(110) intermetallic Co5GaAl4 surface (P4/mmm), 4.0 Å thin film | HSE06 | magnetic moment: 0.8 μ_B/atom
MnFe8 (I4/mmm) | r2SCAN | magnetic moment: 2.1 μ_B/atom
NiWO4 (P2/c), (010) surface, 11.2 Å film | r2SCAN+rVV10 (remark: not the ground state) | magnetic moment: 0.3 μ_B/atom
HfVS2Se2 (Pm), sheet, 2 layers | HSE06+D3(BJ) (remark: doubtful: the cells may be in different spin or electronic states, so their differences needn't come from the stated change) | magnetic moment: 0.2 μ_B/atom
BaCuCoF6 (C2), (100) surface, 11.2 Å film | HISS | magnetic moment: 0.4 μ_B/atom
intermetallic Co2Pd3Ni2 (R3m) | PBEsol | magnetic moment: 0.8 μ_B/atom
intermetallic Co2Cu4AgAl (Pmm2) | r2SCAN | magnetic moment: 0.4 μ_B/atom
MnRhSb (F-43m), (110) surface, 10.6 Å film | r2SCAN | magnetic moment: 1.3 μ_B/atom
(100) intermetallic U2Ir2Sn surface (P4/mbm), 7.6 Å thin film | LDA | magnetic moment: 0.6 μ_B/atom
MnPdTe2 (R3m), sheet, 1 layer | PBEsol+SOC | magnetic moment: 0.9 μ_B/atom
(11-20) intermetallic Co3PdNi2 surface (P-6m2), 7.6 Å thin film | r2SCAN+rVV10 | magnetic moment: 1.3 μ_B/atom
(110) intermetallic Co4Pt3Pd2Ni surface (P4/mmm), 3.8 Å thin film | PBEsol | magnetic moment: 1.1 μ_B/atom
tantalum chromium boride TaCrB4 (P6/mmm) | PBEsol | magnetic moment: 0.3 μ_B/atom
magnesium manganese selenide MgMnSe2 (P-4m2) | r2SCAN | magnetic moment: 1.2 μ_B/atom
europium molybdenum oxide EuMoO4 (I41/a) | HLE17 | magnetic moment: 1.2 μ_B/atom
VCu5 (P2/m) | optPBE-vdW | magnetic moment: 0.4 μ_B/atom
(110) intermetallic MgMnAu2 surface (Fm-3m), 4.5 Å thin film | PBEsol+SOC | magnetic moment: 1.1 μ_B/atom
orthorhombic LuFeO3 (Pnma), (100) surface, 8.3 Å film | r2SCAN | magnetic moment: 1.0 μ_B/atom
(101) U2O2Te surface (I4/mmm), 3.7 Å thin film | PBEsol+SOC | magnetic moment: 1.0 μ_B/atom
(110) intermetallic Fe5Co3PtNi surface (P4mm), 7.7 Å thin film | r2SCAN | magnetic moment: 2.2 μ_B/atom
perovskite ScVO3 | GAM | magnetic moment: 0.4 μ_B/atom
(110) intermetallic RuCo2Al surface (Fm-3m), 8.2 Å thin film | HSE06 | magnetic moment: 1.3 μ_B/atom
gadolinium platinum silicide GdPtSi (I41md), (110) slab, 7.2 Å thin film | PBEsol | magnetic moment: 2.4 μ_B/atom
potassium scandium ruthenium oxide KScRu2O6 (Imm2), (100) slab, 5.6 Å thin film | PBEsol | magnetic moment: 0.0 μ_B/atom
potassium indium titanium chloride K2InTiCl6 (R-3) | HSE06 | magnetic moment: 0.1 μ_B/atom
CoNi5Cu4 (P4/mmm), (110) surface, 3.5 Å film | HSE06 (remark: doubtful: the cells may be in different spin or electronic states, so their differences needn't come from the stated change) | magnetic moment: 0.6 μ_B/atom
barium strontium ruthenium oxide BaSr2RuO5 (Imm2) | r2SCAN | magnetic moment: 0.1 μ_B/atom
rhodium cobalt phosphide RhCoP (P4/nmm), (101) slab, 9.0 Å thin film | HSE06 | magnetic moment: 0.4 μ_B/atom
potassium chromium sulfide KCrS2 (P-3m1), (10-10) slab, 9.3 Å thin film | r2SCAN | magnetic moment: 0.8 μ_B/atom
intermetallic TbAl2 (I41/amd) | PBEsol | magnetic moment: 2.1 μ_B/atom; vs experiment: TbAl2 (phase not stated): saturation moment per atom = 2.87 μB (4.2 K)
Mn2Fe4GeGa (Amm2) | LDA | magnetic moment: 1.2 μ_B/atom
indium chromium aluminum oxide In2CrAlO6 (R3) | r2SCAN | magnetic moment: 0.3 μ_B/atom